Task: estimate the PET-OMat-S (machine-learned potential) result for Sc2InAl3N6 (C2/m).
Answer: atomic volume 11 Å3/atom

Q: What does DFT (r2SCAN) give for TiTa2Nb2Ru5 (P4/mmm) ((001) biaxial strain, ε = +3%)?
A: The atomic volume is 16 Å3/atom.